First-principles data

a single Ru adatom on TiN(111), with a full layer of NH in the places of the next N by rev-vdW-DF2 (remark: the same calculation in r2SCAN+rVV10 missed its lab check on barriers; the adatom is metastable, as it's lower once it enters or rearranges the surface; it may sink or react before it hops; it has partly or wholly broken a bond of the surface; an idealized termination) → hopping diffusion barrier in the easiest direction 1.525 eV